At the SCAN+rVV10 level, substitutional indium on the molybdenum site in Mo1 S2 Te2 Zr1 (P3m1) (1 out of 4) shows a density of states within about 0.4 eV of the Fermi level of 0.507 states/eV per atom.

At the GGA-PBEsol level, substitutional germanium on the gallium site (site 4 of 5) in Al3 Ga5 N5 P3 (P3m1) (1 out of 15) shows a substitution energy of 1.26 eV.

At the GGA-PBEsol level, epsilon-Cu$_{3}$Sn(001) surface (Pmmn) (14.3 Å slab) shows a surface energy of 1.00 J/m2.

At the r²SCAN+rVV10 level, a neutral vacancy on the nitrogen sublattice (next to 1 Ga) in As1 Ga2 In2 N3 (R3m) (32-atom cell, chemical potentials of the pure elements) (remark: doubtful: it includes the strain energy of another functional's geometry) shows a defect formation energy of 1.90 eV.